Computed values

The (001) surface of Y4CuIn in P21/m (8.4-Å-thick slab) was studied in N12, where its vacuum work function equals 3.41 eV.
Within DFT-PBEsol, Ca substituting for Lu in LuF3 in Pm-3m (1 in 8) is found to have a total spin magnetic moment of the cell of 0.959 Bohr magnetons and a largest single-site spin moment (m_max) of 0.106 Bohr magnetons.
Within WC, the (110) surface of Ti5Mn4Cu in P4/mmm (8.4 Å film) (remark: doubtful: it includes the strain energy of another functional's geometry) is found to have an E_surf of 2.80 J m-2.
The (11-20) surface of Mg2Ag3In in P-3m1 (4.7-Å-thick slab) was studied in DFT (LDA), where its vacuum work function equals 4.27 eV.